First-principles data

In3Al3As4Bi2 (Cm, monoclinic) | rev-vdW-DF2 (remark: doubtful: it includes the strain energy of another functional's geometry) | ΔHf -0.13 eV per atom
Cd3Pb4S3Se4 (R3m, rhombohedral) | SevenNet-0 (machine-learned potential) | ΔHf -0.52 eV per atom
Sr4Au3Sb (I4/mmm, tetragonal) | r2SCAN | ΔHf -0.89 eV per atom
TiSn3SSe7 (P3m1, trigonal), biaxial ε∥ = +1.5%, (0001) plane | HSE06+D3 | volume 25.7 A^3/atom
LaBiIn2O6 (Pmn21, orthorhombic), biaxial ε∥ = -1%, (010) plane | r2SCAN | optical transition energy (median) 7.281 eV
Sr2Rh2GeSi (P4mm), -1% biaxial strain in the (001) plane | vdW-DF3-opt1 | volume 23.2 A^3/atom
Gd2S3-type scandium sesquioxide | Hartree-Fock | theoretical lowest direct band-gap energy E_dir 12.89 eV [measured: Sc2O3 (cubic, Ia-3): band gap = 6.0 eV]
CaMgPF (P4/nmm, tetragonal) | LDA (VWN) | electron band mass 0.41 mₑ
Au7Cu2 (C2/m, monoclinic) | BEEF-vdW | volume 17.3 A^3/atom
NbAgCu4 (F-43m) | PBEsol | lowest zone-center optical phonon frequency (negative if imaginary) 102.7 cm-1
BaBi2O4 (R-3m, rhombohedral) | LDA (remark: doubtful: it includes the strain energy of another functional's geometry) | ΔHf -1.83 eV per atom
LiAgIn2Sn2Se8 (Imm2, orthorhombic) | LDA (remark: doubtful: it includes the strain energy of another functional's geometry) | ΔHf -0.47 eV per atom
BaPdAs (P-6m2, hexagonal) | PET-MAD-S 1.6 (machine-learned potential) | volume 26.2 A^3/atom
MnNi2Al3 (P4/mmm) | PBEsol (remark: not the ground state) | elastic stiffness c13 139.6 GPa | elastic stiffness c33 183.8 GPa | elastic stiffness c44 134.3 GPa | maximum local spin moment 2.063 μB | MCA energy (positive for easy-axis anisotropy) 0.048 meV atom⁻¹ | volumetric magnetocrystalline anisotropy Kmc (positive for easy axis, negative for easy plane) 0.638 MJ/m³
InTlF6 (R-3, rhombohedral) | PBEsol | volume 15.4 A^3/atom
La2Pt5Si2 (P4/mmm) | WC (remark: doubtful) | density of states within about 0.2 eV of the Fermi energy 0.437 states/eV per atom
TaNbB4 (Immm) | r2SCAN | volume 9.2 A^3/atom
In2AlPAs2 (Pm) | r²SCAN+rVV10 | electron band mass 0.07 mₑ
Hf2TiNi4Ge4 (Immm) | r2SCAN | volume 14.4 A^3/atom
Zr6PdBi2 (P-62m, hexagonal) | r2SCAN | ρ 8.684 g/cc | mean nearest-neighbour distance 2.904 angstrom | unit-cell parameter a 7.954 angstrom | c 3.740 angstrom | average of the 6 shortest interatomic distances from the Pd site 2.706 angstrom
La2YScO6 (P21/c, monoclinic), biaxial ε∥ = +0.8%, (001) plane | MACE-MPA-0+D3(BJ) (machine-learned potential) | volume 14.3 A^3/atom
dinickel germanide (P63/mmc, hexagonal), -1.6% uniaxial strain parallel to [11-20] | PET-OMAD-S (machine-learned potential) | volume 11.4 A^3/atom
HfSnPtS6 (P3m1) | r²SCAN+D3(BJ) | ΔHf -0.99 eV per atom
Rb2FeO4 (Cmcm), no spin | MS2 | theoretical band-gap energy 0.00 eV